First-principles data

| crystal | symmetry | functional | density [g/cm³] | energy above competing phases [meV/atom] | cohesive energy [eV/atom] |
|---|---|---|---|---|---|
| Ag4Mg3TeO8 | R-3m | DFT-r2SCAN | 6.15 | 16 | 4.10 |